First-principles data

When CH2C* → CH2* + C* on Rh(100) is calculated with harmonic transition-state theory on optB88-vdW//rev-vdW-DF2 (remark: the same calculation in rev-vdW-DF2 missed its lab check on barriers; further bonds break past the saddle), the log10(k_1/s⁻¹), forward step, T = 200 °C is 1.1, the log10(k_1/s⁻¹), forward step, T = 300 °C is 3.2, the log10(k_1/s⁻¹), forward step, T = 400 °C is 4.7 and the lg(k_rev/s⁻¹) at 300 °C, site-normalised, unit coverages is 1.5. When the reactant complex of the gas-phase ligand exchange TaH3Cp2 + Al(CH3)3 → TaH2(CH3)Cp2 + AlH(CH3)2 (spin singlet) is calculated with PW6B95-D3(BJ)//ωB97X-D3(BJ) (remark: not checked against measurements), the enthalpy at 298 K with respect to the infinitely separated reactants is -77.4 kJ/mol.